DFT results

At the PBEsol level, HfCo2Al5 (I4/mmm) shows a volume of 14.1 Å³/atom. According to MACE-MPA-0+D3(BJ) (machine-learned potential), ordered In0.2Ga0.8P (R3m) has a volume of 21.4 Å³/atom. According to PBEsol, Ta2W2Mo (R-3m) has a volume of 16.3 Å³/atom. At the r²SCAN+D3(BJ) level, ordered Cd0.6Zn0.4S (Imm2) shows a volume of 22.5 Å³/atom. According to PBEsol, ordered Na0.25Li0.75O (Cm) has a volume of 10.2 Å³/atom. According to PBEsol, Zn2SnPbAs2Sb2 (C2) has a volume of 28.6 Å³/atom. According to HSEsol, Ca4Zn3Cu3Al2 (Pm) has a volume of 19.0 Å³/atom. At the r2SCAN level, Sc4Ga2AlBN8 (P1) shows a volume of 11.0 Å³/atom. According to SG4, PbGe3Te12 (I4/mmm) has a volume of 29.2 Å³/atom. According to PBEsol, W3TaNb2Pt6 (C2/m) has a volume of 15.4 Å³/atom. According to PET-OMAD-S (machine-learned potential), Zn2Sn2PBi2Sb (P1) has a volume of 29.7 Å³/atom. According to PBEsol, Sc5FeZn4 (P4/mmm) has a volume of 17.2 Å³/atom.